DFT results

Au4CuIn2Sn (Pmm2), at 16 GPa by DFT-r2SCAN => longest In bond length in the first coordination shell 3.714 angstrom, (V − V0)/V0 -13.02 %
rutile MgF2 by DFT-PBE => calculated direct gap Eg,dir 7.111 eV; vs observed: band gap 12.2 eV
Fe3Ni (Fm-3m), at 3 GPa by EAM (force field) => volume 11 A^3/atom
InCuAgIr (Pmmm), biaxially strained by -0.75% in the (001) plane by DFT-r2SCAN => a-axis lattice constant 3.804 angstrom, lattice constant b 3.906 angstrom, unit-cell edge length c 4.198 angstrom, density 12.73 g cm⁻³, average nearest-neighbor distance 2.726 angstrom, minimum first-shell distance around Ir 2.726 angstrom
Ba2ZrS4 (I4/mmm), -0.5% biaxial strain in the (001) plane by PET-OMAD-S (machine-learned potential) => volume 27 A^3/atom
ordered AlAs0.5Sb0.5 (Pmn21) by PET-OMat-S (machine-learned potential) (remark: without LO-TO splitting) => ω_max(Γ) 355 1/cm
NiMnP2S6 (C2), biaxially strained by +2.4% in the (001) plane by rev-vdW-DF2 => a-axis lattice constant 6.024 angstrom, lattice constant b 10.45 angstrom, unit-cell edge length c 6.564 angstrom, density 3.103 g cm⁻³, average nearest-neighbor distance 2.153 angstrom, minimum first-shell distance around S 2.060 angstrom
TaSn2ReS8 (P2/m) by DFT (LDA) => near-Fermi-level density of states (DOS, window half-width ≈ 0.4 eV) 0.524 states/eV per atom